formula & system & functional & remark & result \\
\hline
amorphous InGaZnO4 of low density (5.53 g/cm³) & O atom (neighbours Ga at 1.84 Å (which has 3 O), Zn at 1.94 Å (4 O), Zn at 1.95 Å (4 O), Zn at 2.36 Å (5 O); 3.33 Å from the defect) at an O vacancy (charge 0; the missing O was bonded to 2 Ga and 3 Zn; nearest metals Zn at 1.7 Å, Ga at 1.7 Å, Ga at 2.3 Å, Zn at 2.4 Å and Zn at 2.5 Å) & r2SCAN meta-GGA & such values missed their lab check; a learned potential made the glass & ¹⁷O quadrupole coupling constant (C_Q) 3.25 MHz; electric field gradient asymmetry parameter 0.70 \\
a-InGaZnO (In:Ga:Zn = 2:1:1) & O atom (bonded to 1 Ga and 3 Zn; 3.37 Å from the defect) at interstitial H (charge +1; as a hydroxyl; nearest metals Ga at 2.3 Å, In at 2.4 Å, Ga at 2.5 Å, Ga at 2.8 Å and In at 3.0 Å) & LAK on r2SCAN geometries & such values missed their lab check; a learned potential made the glass & ¹⁷O quadrupole coupling constant (C_Q) -2.69 MHz \\